DFT results

According to HSE06, the (1 0 1) surface of Zr₂NbSi₂ (P4/mbm) (11.4 Å slab) has a density of states within about 0.2 eV of the Fermi level of 0.441 states/eV per atom.
According to r2SCAN+rVV10, Zr at the Mo position (Zr(Mo)) in molybdic oxide-II (P2₁/m) (1 in every 8 substituted) has a net spin moment of the cell of 2 μB and a largest spin moment on one atom of 1.534 μB.